Computed values

Q: What does PBE give for Si2CGe (space group R3m, rhombohedral) (remark: doubtful: it includes the strain energy of another functional's geometry)?
A: The formation energy is 0.35 eV per atom.

Q: What does PET-OMat-S (machine-learned potential) give for Sn2GePb (space group Pm)?
A: The formation energy is 0.14 eV per atom.

Q: What does MACE-MPA-0 (machine-learned potential) give for BaCaTi2O6 (space group I-42m, tetragonal)?
A: The formation energy is -3.22 eV per atom.

Q: What does LDA give for ZrMoCSi (space group R3m) (remark: doubtful: it includes the strain energy of another functional's geometry)?
A: The formation energy is -0.45 eV per atom.

Q: What does PBE give for EuSnN2 (space group P3m1, trigonal)?
A: The formation energy is -0.33 eV per atom.

Q: What does PBE give for ScAl3N4 (space group Cc, monoclinic)?
A: The formation energy is -1.39 eV per atom.

Task: estimate the PET-OMat-S (machine-learned potential) result for Ti3W2VN6 (space group Amm2, orthorhombic).
Answer: formation energy -1.10 eV per atom

Q: What does MS2 give for Ta2S5 (space group Cmmm, orthorhombic) (remark: doubtful: it includes the strain energy of another functional's geometry)?
A: The formation energy is -0.60 eV per atom.

Q: What does PBEsol give for Li4WO4 (space group I4/m, tetragonal)?
A: The formation energy is -1.99 eV per atom.

Task: estimate the PBEsol result for NbZrTi2O8 (space group Pmm2).
Answer: formation energy -3.01 eV per atom

Q: What does LAK give for AlPb2VO6 (space group Amm2, orthorhombic) (remark: doubtful: it includes the strain energy of another functional's geometry)?
A: The formation energy is -2.28 eV per atom.

Task: estimate the LAK result for WFe2Al (space group I4/mmm, tetragonal).
Answer: formation energy 0.01 eV per atom

Task: estimate the MACE-MPA-0 (machine-learned potential) result for CSi7 (space group Pm, monoclinic).
Answer: formation energy 0.17 eV per atom

Task: estimate the SevenNet-0+D3(BJ) (machine-learned potential) result for NaBiSn2O6 (space group P4/mmm, tetragonal).
Answer: formation energy -1.57 eV per atom

Q: What does PBE give for MgZn2O3 (space group Cmc21, orthorhombic)?
A: The formation energy is -1.85 eV per atom.

Q: What does WC give for LaScAl2O6 (space group P-3m1, trigonal) (remark: doubtful: it includes the strain energy of another functional's geometry)?
A: The formation energy is -3.22 eV per atom.

Task: estimate the PBEsol result for octalithium stannate (space group P63cm, hexagonal).
Answer: formation energy -1.88 eV per atom

Task: estimate the PBE result for Ga6SbPS4 (space group C2/m).
Answer: formation energy -0.28 eV per atom

Q: What does PBEsol give for InGaBi2 (space group P3m1) (remark: doubtful: it includes the strain energy of another functional's geometry)?
A: The formation energy is 0.09 eV per atom.

Task: estimate the PBE result for a sheet of SbBiSeTe2.
Answer: formation energy -0.23 eV per atom

Q: What does PBE give for WGa4 (space group Immm, orthorhombic) (remark: doubtful: it includes the strain energy of another functional's geometry)?
A: The formation energy is 0.25 eV per atom.

Experiment gives InTe (I4/mcm) a formation enthalpy of -0.373 eV/atom (298 K).
Q: What does MACE-MPA-0 (machine-learned potential) give for tetragonal InTe (space group I4/mcm)?
A: The formation energy is -0.32 eV per atom.

Task: estimate the PBE+D3(BJ) result for In2Ga3As5 (space group C2, monoclinic) (remark: doubtful: it includes the strain energy of another functional's geometry).
Answer: formation energy -0.25 eV per atom

Q: What does MACE-MPA-0 (machine-learned potential) give for Pt4P7Sb (space group R3, rhombohedral)?
A: The formation energy is -0.58 eV per atom.

Task: estimate the rev-vdW-DF2 result for Ga2Se2Te (space group R3m, rhombohedral).
Answer: formation energy -0.33 eV per atom

Q: What does MACE-MPA-0 (machine-learned potential) give for SnSiS4 (space group Fmm2, orthorhombic)?
A: The formation energy is -0.43 eV per atom.

Q: What does PBE+U give for Cs2Sb2Ni2O7 (space group P-3m1, trigonal)?
A: The formation energy is -1.48 eV per atom.

Q: What does PBEsol give for Sr2HfSnO6 (space group Fm-3m, cubic)?
A: The formation energy is -2.86 eV per atom.

Task: estimate the r2SCAN result for Ge3Hf2SnO9 (space group P3m1, trigonal) (remark: doubtful: it includes the strain energy of another functional's geometry).
Answer: formation energy -2.33 eV per atom

Task: estimate the r2SCAN result for W2SSe3 (space group P-3m1, trigonal) (remark: doubtful: it includes the strain energy of another functional's geometry).
Answer: formation energy -0.66 eV per atom

Q: What does PBE give for ZrMoTi2O8 (space group C222, orthorhombic)?
A: The formation energy is -2.78 eV per atom.

Task: estimate the PBEsol result for Zr4Nb2C3N3 (space group P-3m1, trigonal) (P-3m1 ordering, 33% unlike pairs).
Answer: formation energy -1.32 eV per atom